| crystal | system | theory | remark | result |
|---|---|---|---|---|
| reaction TiCp(NH)Cl* → TiCp(NH)* + Cl* on N/Ti-terminated TiN(100) | - | harmonic transition-state theory on optB88-vdW//rev-vdW-DF2 | the same calculation in rev-vdW-DF2 missed its lab check on barriers | log10 k_fwd (s⁻¹) at 200 °C 2.1; log10 k_fwd (s⁻¹) at 300 °C 4.1; log10 k_fwd (s⁻¹) at 400 °C 5.4; log10 of the reverse rate constant in s⁻¹ at 300 °C, per site at unit coverages 10.3 |
| Si(110), with one H on each top Si atom | etch step (*Si)(*SiH)2SiH + HCl(g) → (*Si)(*SiH)SiHCl + *SiH2 (HCl breaking the Si-Si chain bond), 1.25 nm² cell | transition-state theory on HSE06-D3(BJ)//r2SCAN+rVV10 | r2SCAN+rVV10 missed its lab check on barriers | log10 reaction rate (s⁻¹ per free site, from gas, 1 Torr, 25 °C) -26.1; log10 reaction rate (s⁻¹ per free site, from gas, 1 Torr, 250 °C) -13.5; log10 reaction rate (s⁻¹ per free site, from gas, 1 Torr, 600 °C) -6.6; log10 k (k in s⁻¹, reaction from the adsorbed state, 25 °C) -19.9; log10 k (k in s⁻¹, reaction from the adsorbed state, 250 °C) -6.3 |
| aminated m-HfO₂(001) surface with bridging NH₂ and bridging OH coverages of 3.8 and 3.8 nm⁻², respectively | N atom (in C6H18HfN3; bonded to 2 C and Hf, and to Hf of the surface) of the adsorbed product of the step N-H* + Hf(NMe2)4 → N-Hf(NMe2)3* + HNMe2, 0.95 nm⁻² coverage | HSE06 ΔSCF on r2SCAN+rVV10 geometries | not checked against measurements; the surface is metastable, as it has a lower form; the product may have lower forms | N 1s ΔBE (ref.: N bound to 2 C and 1 Hf in gaseous Hf[N(CH3)2]4) -0.70 eV |
| low-density amorphous InGaZnO₄ (4.75 g/cm³) with one O atom replaced by Cl | Fermi level at the conduction-band minimum, relative to ½Cl₂ and ½O₂ | HSE06 (relaxed in HSE06) | a learned potential made the glass; not checked against measurements | site-to-site standard deviation of the formation energy in charge state +1 0.44 eV |
| bare Ru(0001) surface | C atom (in CH3; bonded to 3 H, and to 3 Ru of the surface) of reacted AlMe2Cl (split into CH3Al (on Ru), CH3 (on Ru) and Cl (on Ru)), 0.99 nm⁻² coverage | RPBE ΔSCF on r2SCAN+rVV10 geometries | its lab check passed, but had no case like this; other products may be lower | Fermi-referenced C 1s XPS binding energy calibrated to a single measured peak 284.19 eV |
| Ir(111) with 3.9×10¹⁴ cm⁻² Cl adsorbed on the terrace | etch step *IrCl2 + *Cl → IrCl3(g) (the Ir is an adatom, and takes Cl from the terrace), in-plane supercell area: 1.02 nm2 | r2SCAN+rVV10 | not checked against measurements | E_act 0.60 eV; reverse activation energy from the adsorbed products 0.70 eV |
| the reaction SiH4* + F* → SiH3* + HF* on Mo(110) precovered with 10.7 F per nm² | 1.12 nm² cell | RPBE//rev-vdW-DF2 | not checked against measurements; the layer rearranges into a higher form than its reference, and a lower one may exist; an adsorbed state may be short-lived; it may split as it lands; the layer has a lower arrangement that the search missed | ΔE of reaction with adsorbates at infinite separation -0.05 eV |
| amorphous SiO₂ surface bearing 4.1 OH groups per nm² | reaction O-SiMe(OMe)2* + H2O → O-SiMe(OH)(OMe)* + MeOH (co-reactant's ligand exchange; following O-H* + SiMe(OMe)3 → O-SiMe(OMe)2* + MeOH; the grafted Si is bonded to one O of the surface), 1.45 nm² simulation cell | ωB97M-V//r2SCAN+rVV10 with a CCSD(T) cluster correction | r2SCAN+rVV10 missed its lab check on barriers; one patch of a glass that a learned potential made | activation barrier from the adsorbed state 1.22 eV; energy of the transition state above the separated reactants 0.75 eV; reverse activation energy from the adsorbed products 0.95 eV |